Calculated properties

crystal	space group	system	functional	result
tetragonal MnSrCs2I2Br4	I4/mmm, no. 139	-	DFT (r2SCAN)	magnetic moment per atom 0.50 μ_B/atom
Z-phase TaCrN	P4/nmm	-	DFT (LDA)	elastic stiffness c33 599.7 GPa; elastic stiffness c44 133.0 GPa; Poisson's ratio (Voigt–Reuss–Hill average) 0.267; polycrystalline longitudinal elastic wave velocity vl 6.833 km s⁻¹; polycrystalline shear wave velocity 3.853 km s⁻¹; Debye temperature from elastic constants 579.3 K
rhombohedral PtPdH6	R-3, no. 148	+0.8% equibiaxial strain in (10-10)	TM	near-Fermi-level density of states (DOS, window half-width ≈ 0.2 eV) 0.146 states/eV per atom; strain energy Es 0.053 meV/atom; mean in-plane stress (negative in compression) 0.523 GPa
tetragonal VTaGe	P4/nmm, no. 129	-	hybrid DFT (HSE06)	atomic volume 15.1 Å³ per atom